Calculated properties

Calculations on a boron-for-germanium substitution next to an interstitial fluorine atom in zinc-blende SiGe (F-43m, no. 216) (an ordered alloy, charge -1, spin 1/2, about Cs symmetry, nucleus: Si with 4 Ge at 2.35 to 2.40 Å, 2.35 Å from the atom with the most spin) with PBEsol on HSE06 geometries (remark: this charge is never the stable one; probably depends on the cell's size; the isotropic part lacks core polarization) yield a Si-29 contact hyperfine constant of -49.6 MHz and a b(²⁹Si) (A∥ = a + 2b) of -1.23 MHz.
Calculations on the elementary step SiH4(ad) → SiH3(ad) + H(ad) on acac-modified Ru(10-15) (ligand density 1.8 nm⁻²) (1.69 nm² cell, acac: acetylacetonate) with RPBE//rev-vdW-DF2 (remark: not checked against measurements; an adsorbed state may be short-lived; it may split as it lands) yield a reaction energy E_rxn, non-interacting separate adsorbates of -0.21 eV.
With RPBE on rescaled r2SCAN geometries, we obtain for an excess chlorine atom in a-Ta50N32O18 (in one cell, at the highest saddle of the easiest endless path, with nearby atoms Ta 2.30, Ta 2.33, Ta 2.45, N 2.48, N 2.62, Ta 2.65, Ta 2.90 Å away, without zero-point energy) (remark: not checked against measurements; a cell of the glass isn't fully settled; the settled glass's own saddles weren't calculated, which makes the barrier unsure; a most stable site has a host atom moved to another place, and a lower one may have been missed; an unconverged hop may be higher; for H in metallic glasses such barriers are mostly above the measured ones; a learned potential made the glass) an activation barrier for diffusion of 4.61 eV.
Calculations on the reaction Ru(EtCp)2* → Ru(cyclo[C(CHCH3)CHCHCHCH])(EtCp)* + H* on Al-terminated RuAl(100) precovered with 1.9 CH3CH(CH2)CH3 per nm² (simulation cell of 1.61 nm² in the surface plane) with rev-vdW-DF2 (remark: this method missed its lab check on clean surfaces' barriers) yield an E_a from the adsorbed reactant of 1.23 eV and a coverage-induced shift of the transition-state energy from its clean-surface value, both relative to the gas phase of -0.34 eV.
With r2SCAN+rVV10, we obtain for one Ar atom in a-SiOₓ (x = 1.5, Si44O66 model) (at one cell's bottleneck, in a ring of 8 Si and 7 O atoms, centred 2.11 Å from the nearest atom of the undisturbed glass, closest contact Ar to O 2.58 Å, at the transition state) (remark: the glass is a bond-switching model) a highest harmonic frequency of the guest (host atoms fixed) of 250 1/cm and a 2nd highest guest harmonic frequency in the frozen-host approximation of 170 1/cm.
With rev-vdW-DF2, we obtain for the band of the Si-O stretch of OH bonded to Hf and Si (one mode per cell) at the reacting site after the step O-HfI3* + H2S → O-HfI2(SH)* + HI (earlier: HfI4 binds at O-H and loses I as HI) on α-cristobalite SiO2(101) with a single-silanol density of 4.9 nm⁻² (lateral cell size 1.6 nm²) (remark: not checked against measurements; the product may have lower forms) an I_IR per cell (E ⊥ surface) of 58 km/mol.
With ωB97X-D3(BJ), we obtain for the gas-phase reaction Ru(C2H5)Cp(CO)2 + HOSiH2OSiH2OH → Ru(OSiH2OSiH2OH)Cp(CO)2 + C2H6 (second reactant: a molecular model of a pair of neighbouring silanols; surface modeled: silica) a H-O distance (shorter reacting bond in the second reactant) of 0.96 Å, a H-O Mayer bond order (shorter reacting bond in the second reactant) of 0.94 and a H-O distance (longer reacting bond in the second reactant) of 0.97 Å.
With HISS, we obtain for a Si dangling bond with N, N, O back bonds plus an extra NH2, near the interface of Si2N2O and Si(001) (3.4 Å from interface 2 on the amorphous Si2N2O side) (remark: one site in one model; the site was built around H, so may be tight; a lower structure may be missing; the passivant also bonds to other atoms; not checked against measurements) an energy of the passivation reaction with N2 and H2 molecules as atom reservoirs, Fermi level at the mid-gap of Si, exothermic < 0 of -0.94 eV and a defect passivation energy with NH3 as the reactant and 1/2 H2 as the byproduct (Fermi energy at the center of the silicon bandgap, negative if exothermic) of 0.29 eV.
Calculations on Zn_1 on Ag(100) with DFT (PBEsol) (remark: the same calculation in r2SCAN+rVV10 missed its lab check on barriers) yield a lowest hopping diffusion barrier of 0.407 eV and an E_a for exchange with a surface atom of 0.558 eV.
With r2SCAN meta-GGA, we obtain for a suspended (001)-oriented film, 1.26 nm in thickness, of iridium monosilicide (IrSi) (Pnma, no. 62) (16 atomic layers, Si termination top and bottom, bulk-truncated d_12(Si–Ir) = 0.89 Å, 300 K, I ∥ [010], site-projected within atomic spheres) a relative contribution of atomic layer 7 from the top (iridium) to the ballistic conductance of 8.8 % and a relative contribution of atomic layer 8 from the top (silicon) to the ballistic conductance of 0.9 %.
Calculations on gaseous MoF5(NHtBu) (name: (tert-butylamido)pentafluoromolybdenum) with binary-encounter-Bethe (BEB) theory on G0W0 levels//ωB97X-D3(BJ) (remark: not checked against measurements) yield a total electron-impact ionization cross section Q_ion(100 eV) of 22.9 Å², a total electron-impact ionization cross section Q_ion(200 eV) of 19.7 Å², a total electron-impact ionization cross section Q_ion(500 eV) of 12.4 Å² and a total electron-impact ionization cross section Q_ion(1000 eV) of 7.73 Å².
Calculations on an iron-for-zirconium substitution in m-zirconium dioxide (N↑ − N↓ equivalent to 5 μB at q = -1 and 4 μB at q = -2) with r2SCAN meta-GGA (remark: the host also self-traps holes; such energies were too low in their lab check) yield a classical (Franck-Condon) emission energy for radiative hole capture at charge -2 of 2.25 eV and a vertical optical transition energy for hole ionization at q = -1 of 3.82 eV.
Calculations on a boron-for-aluminum substitution next to a hafnium-for-aluminum substitution in wurtzite aluminum nitride (charge 0, spin 1/2, about C1 symmetry, nucleus: N with 1 B at 1.58 Å, 2 Al at 1.94 to 1.95 Å and 1 Hf at 2.09 Å, 2.09 Å from the atom with the most spin) with r2SCAN on HSE06 geometries yield an e²Qq/h (¹⁴N) of -1.59 MHz and a ∫(ρ↑ − ρ↓) dV over the atom's Voronoi cell of 0.063 electrons.
With DFT-LDA, we obtain for antipolar orthorhombic (Pbca) ZrO2 with Se on 3.12% of the anion sites (supercell of Zr32O62Se2, σ_ij = 0 for all components) (remark: not checked against measurements) a calculated band gap (counting any defect levels) of 1.8 eV.
Calculations on a bilayer of GaSe-type Ga2SeTe (Te-Ga-Ga-Se from the bottom) on SnSe2 in AbC BaaB stacking (site order bottom to top, uppercase = anion, coherently strained layers) with r2SCAN+rVV10 (remark: not checked against measurements; rough, as the gap is nearly or fully closed) yield an energy relative to AbC AccA stacking of 14.11 meV per unit cell, a spacing of the atomic planes bounding the van der Waals gap of 3.392 Å, an electrostatic potential step Δφ across the slab (vacuum above minus below) of -130.8 mV, a rigid-layer shear mode frequency of 12.2 1/cm, an interlayer breathing mode frequency in the rigid-layer approximation of 23.2 1/cm and an interlayer charge transfer (electrons moved from the lower to the upper layer) of -6.49 ×10¹² cm⁻².
Calculations on an O atom (neighbours Zn at 1.85 Å (which has 4 O), Zn at 1.92 Å (5 O), Zn at 2.07 Å (4 O), In at 2.13 Å (5 O)) in InGaZnO4 quenched into the amorphous state at 3 K ps⁻¹ (quenched, defect-free, sample ID 6, 1 eV broadening applied, energy calibrant: measured ZnO peak) with LAK with a full core hole on r2SCAN geometries (remark: such values missed their lab check; a learned potential made the glass) yield an O K-edge absorption onset at a cross section of 0.25 Mb of 532.05 eV, an O K-edge absorption centroid position in the 528–548 eV window of 538.74 eV, an oxygen K-edge absorption peak energy (1st of 3 peaks) of 533.4 eV, an energy position of oxygen K-edge XANES peak 2 of 3 of 535.2 eV and a photon energy at the 3rd of 3 O K-edge absorption maxima of 537.5 eV.
Calculations on the gas-phase dissociative electron attachment e⁻ + VH(vinyl)3 → V(vinyl)3⁻ (rearranged) + H with CCSD(T)//ωB97X-D3(BJ) (remark: not checked against measurements; some of this molecule's thresholds have a large triples correction) yield a thermochemical threshold at 0 K of 1.03 eV.
Calculations on the etch step (*C)3CH + Cl(g) → (*C)3C• + HCl(g) (Cl• taking H) on diamond(111), with one H on each top C atom (0.88 nm² cell) with rev-vdW-DF2//r2SCAN+rVV10 (remark: not checked against measurements; without the halogen atom's spin-orbit coupling) yield an energy of the separated products relative to the separated reactants of -0.15 eV.
With r2SCAN-D4/SMD//B3LYP-D4, we obtain for aqueous Zr-O scission with H2O2 as the etching species (no O-O cleavage, Zr(OH)3-OZr(OH)3 cluster for ZrO2) (3 added explicit waters, c(etchant) = 1 mol/L, via initial addition of the new group to the metal) (remark: this method missed its lab check; the change with temperature is unreliable; the metal has fewer neighbors than in many solids, so may react far more easily than its film; the metal may hold too few waters; ωB97M-V's barriers on metals are below measured ones; forms with a further bridge, which can be much lower, were left out) a log10 of the Eyring rate constant per bond (s⁻¹) at 80 °C and 1 M etchant of 5.6.
With binary-encounter-Bethe (BEB) theory on G0W0 levels//ωB97X-D3(BJ), we obtain for gaseous ZnEt(NCO) (name: ethyl(isocyanato)zinc) (remark: this method missed its lab check) a total electron ionization (EI) cross-section maximum of 13.4 Å².
With r2SCAN+rVV10, we obtain for a surface Ge atom (bonded to 3 Ge, and to Sn of the adsorbate; 0.8 Å below the adsorbate-free surface's top heavy atom) beside the adsorbed product of the step Sn(NMe2)4 → Sn(NMe2)3* + NMe2* on Ge(100)-p(2×2) (clean, buckled dimers) (0.78 nm⁻² coverage) (remark: the product may have lower forms) a min. Ge-Ge bond distance of 2.42 Å, a longest Ge–Ge bond of 2.51 Å and a Ge–Sn bond length to the adsorbate of 2.66 Å.
Calculations on a primary B recoil in boron nitride (BN) (F-43m, no. 216) (one 74 eV recoil event along [0.34 0.92 -1] in a 184-atom cell at 0 K, 4-fold coordinated by N, launched 49° from the vector to a bonded neighbour, initial line of flight passing 0.6 Å from the B atom 2.5 Å ahead) with r2SCAN molecular dynamics yield a number of surviving B vacancies of 1, a number of surviving N vacancies of 0.00, a residual misplaced atom count (interstitial, shifted or anti-site) of 1, a number of same-species replacements of 0.00 and a final PKA distance d_final from its starting site of 3.0 Å.
Calculations on interstitial H near the interface of amorphous SiO2 on β-Ga2O3(-201) (5.2 Å into the β-Ga2O3 from interface 2, bonded to 1 O at charge +1, bonded to 2 Ga at charge -1) with HISS (remark: one site in one model; its depth differs with its charge; the same calculation in HSE06 missed its lab check) yield a Fermi-level position of the +1/-1 charge-state crossover above the β-Ga2O3 VBM of 4.68 eV.
Calculations on the ligand transfer F* + In(CH3)3 → CH3* + InF(CH3)2, which hands CH3 to a top Al atom (originally bonded to 3 O and 3 F) on surface-fluorinated α-Al2O3(0001), 15.3 F nm⁻² (lateral cell area of 1.37 nm²) with transition-state theory on rev-vdW-DF2//r2SCAN+rVV10 (remark: r2SCAN+rVV10 missed its lab check on barriers; the products lie above the transition state) yield a log10(k/s⁻¹) from the adsorbed state at 150 °C of -3.9, a log10(k/s⁻¹) from the adsorbed state at 250 °C of -0.8 and a log10(k/s⁻¹) from the adsorbed state at 350 °C of 1.3.
With r2SCAN + Landauer transport, we obtain for the twin boundary in TaN (WC-type, twin plane (43-71)) (remark: this method missed its lab check on pure metals' clean boundaries; a lower structure may exist; sensitive to the cell, as the crystal has few channels) an area-specific resistance of 158 fΩ m², an average reflection probability R of 84.6 % and a G/A (Landauer) of 0.005337 ×10¹⁵ S/m².
With r2SCAN meta-GGA, we obtain for palladium silicide (Pd2Si) (P-62m, no. 189) (Fe2P-type, uniaxial tension along [0001], other stress components relaxed) an interatomic distance of the most elongated Pd-Si neighbor pair at 0% strain in tension of 2.450 Å, an interatomic distance of the most elongated Pd-Si neighbor pair at 1% strain in tension of 2.456 Å, an interatomic distance of the most elongated Pd-Si neighbor pair at 2.5% strain in tension of 2.465 Å, an interatomic distance of the most elongated Pd-Si neighbor pair at 5% strain in tension of 2.482 Å, an interatomic distance of the most elongated Pd-Si neighbor pair at 7.5% strain in tension of 2.503 Å and an interatomic distance of the most elongated Pd-Si neighbor pair at 10% strain in tension of 2.527 Å.
Calculations on a surface Co atom (bonded to 9 Co, and to S of the adsorbate; 0.1 Å above the adsorbate-free surface's top heavy atom) beside intact adsorbed thiophene on bare Co(0001) slab (1.19 nm⁻² coverage) with PBEsol ΔSCF on r2SCAN+rVV10 geometries (remark: its lab check passed, but had no case like this; at best metastable, as a reacted form is lower; about the mean of a spin-split line) yield a cobalt 2p3/2 core-electron binding energy shift (ΔCEBE) from the same level in the substrate of -0.11 eV.
With ωB97M(2) with measured sublimation enthalpies, we obtain for the reaction Mo(CH2CHCH2)Cp(CO)2(g) + 7 O2(g) → Mo(s) + 6 CO2(g) + 4 CO(g) + 5 H2(g) (remark: the same calculation in ωB97M-V missed its lab check) a reaction enthalpy at 298 K of -26.73 eV.
With RPBE on rescaled r2SCAN geometries, we obtain for Cl at a vacancy trap on the W sublattice of tungsten carbide (WC) (P-6m2, no. 187) (Cl environment: 5 W + 5 C, off-lattice host C) (remark: not checked against measurements; the small cell strains the interstitial, raising its energy) a binding energy of interstitial chlorine to the vacancy excluding ZPE (positive for attraction) of 6.23 eV and a Cl–vacancy binding energy (relative to interstitial Cl, positive for attraction, with r2SCAN ZPE correction) of 6.23 eV.
With r2SCAN+rVV10//rev-vdW-DF2, we obtain for the elementary step OCHCH2CO* + * → CHCH2CO* + O* on Ir(100) (remark: not checked against measurements) a reaction energy E_rxn, non-interacting separate adsorbates of -0.22 eV.
Calculations on aqueous HF-assisted peracetic acid oxidation of the Si-Si bond of SiHF2-SiH3, a cluster model for silicon (1 mol dm⁻³ preassociated etchant, 3 further water molecules treated explicitly, oxidation in more than one elementary step) with r2SCAN-D4/SMD//B3LYP-D4 (remark: this method missed its lab check) yield an activation free energy at 25 °C (largest rise from the reactants or any earlier minimum) of 23.8 kJ/mol and a lg(k/s⁻¹) per bond from Eyring theory at 25 °C and c(preassociated etchant) = 1 mol/L of 8.6.
With harmonic transition-state theory on optB88-vdW//rev-vdW-DF2, we obtain for the reaction Rh(C2H4)2(acac)* → Rh(C2H4)(acac)* + C2H4* on Rh(211) precovered with 11.2 B per nm² (1.78 nm² cell, acac: acetylacetonate) (remark: the same calculation in rev-vdW-DF2 missed its lab check on clean surfaces' barriers; DFT didn't follow the whole path; may be too fast, as any rise to the separated fragments isn't counted) a log10(k_1/s⁻¹), forward step, T = 200 °C of 11.8, a log10(k_1/s⁻¹), forward step, T = 300 °C of 12.1, a log10(k_1/s⁻¹), forward step, T = 400 °C of 12.3 and a reactive sticking coefficient at 300 °C (log10) of 0.0.